Computed values

Within r²SCAN+rVV10, the point defect V_Te^{0} (site 10 of 10) in monoclinic Ta4WTe10 (tantalum tungsten telluride) (Cm, #8) (45-atom simulation cell) is found to have an average outward displacement of the defect's nearest neighbors of 0.427 Å and a maximum displacement of a host atom from its unrelaxed position of 1.746 Å. The point defect Zr_Cu^{0} in orthorhombic Al3Cu2NiSc2Zr (Amm2, #38) (36-atom simulation cell) was studied in r2SCAN meta-GGA, where its average outward displacement of the defect's nearest neighbors equals 0.090 Å and its maximum displacement of a host atom from its unrelaxed position equals 0.163 Å.